Calculated properties

W Σ7 (321)[-111] symmetric tilt GB (bcc) containing O, one solute atom per 0.94 nm²; DFT (PBEsol) (remark: the same calculation in r2SCAN missed its lab check); solute binding energy at the most stable site relative to an interstitial site in bulk W, negative if bound: -2.93 eV